{"compound": "dissociation of adsorbed BH2Br into adsorbed BH2 and Br on Mo(110)", "method": "rev-vdW-DF2", "remark": "this method missed its lab check; the saddle is mainly another motion than the bond's breaking", "forward barrier E_a,fwd, referenced to the adsorbed reactant [eV]": 0.03, "transition-state energy relative to the gas-phase reactant [eV]": -2.92}